Calculated properties

elementary step CH* -> C* + H* on the Ru(10-15) surface; rev-vdW-DF2 (remark: this method missed its lab check); transition-state energy relative to the adsorbed reactant 0.87 eV
bond scission of adsorbed AlHI that gives AlH* and I* on molybdenum (110); optB88-vdW//rev-vdW-DF2 (remark: the same calculation in rev-vdW-DF2 missed its lab check; an adsorbate has partly split); transition-state energy relative to the adsorbed reactant 0.00 eV